ordered GaSe0.75S0.25 [P3m1, No. 156] / PBEsol+D3(BJ) / calculated minimum direct energy gap 1.012 eV
Al3B3N5As [Cm, No. 8] / MACE-MPA-0 (machine-learned potential) / V/N 11.1 Å³/atom